Hf2TiVO8 (P2/m), neutral O vacancy (next to 1 Hf and 2 V), 24-atom cell by PBE -> total spin magnetic moment of the cell 4 μB, maximum local spin moment 1.219 μB
(110) ScTaGe$_4$ surface (F222, no. 22), d$_{slab}$ = 8.9 Å by RPBE -> WF 3.5 eV
GaAlAs2 (Pmc21), (010) surface, 13.8 Å film by PBE -> theoretical bandgap energy 1.4 eV
(11$\bar{2}$0) CoAg surface (P$\bar{6}$m2, no. 187), d$_{slab}$ = 9.3 Å by PBEsol -> average nearest-neighbor distance 2.450 Å, vertical distance between the film's topmost and bottommost nuclei 8.504 Å, minimum interatomic distance 2.217 Å
MgSiO$_3$ (C2/m, no. 12), neutral Mg vacancy, 30 atoms per supercell, pure elements as reference by SevenNet-0 (machine-learned potential) -> E$_{form}$ 7.3 eV
ZrSnSe$_2$Te$_2$ (P2/m, no. 10), two-dimensional structure, 1-layer-thick film by LDA -> cleavage energy E$_{cl}$ 0.3 J m⁻²
TiNbSi$_4$ (Amm2, no. 38) by r²SCAN -> mean atomic volume 15 Å³/atom
ordered Mg$_{0.5}$Zn$_{0.5}$F$_2$ (P$\bar{4}$2$_1$m, no. 113) by PBEsol+U -> electron effective mass m* 0.50 m_0
TiSi$_2$, film, in (001) orientation,, ~8 Å thick, outermost Ti replaced by Ta by PBE -> WF 4.3 eV
CrOBr, sheet by HSEsol -> maximum local spin moment 2.465 μB
PtPdSi$_2$ (Pmc2$_1$, no. 26), neutral Si-on-Pd antisite defect, biaxial ε$_∥$ = -2%, (001) plane in the ordered lattice's basis, cell size 32 atoms by PBE -> electronic density of states near the Fermi level (within about 0.4 eV) 0.306 states/eV per atom
Ga$_2$AlAs$_2$Sb (P3m1, no. 156), neutral Sb interstitial, 24 atoms per supercell, pure elements as reference by LDA (remark: doubtful) -> E$_{form}$ 3.3 eV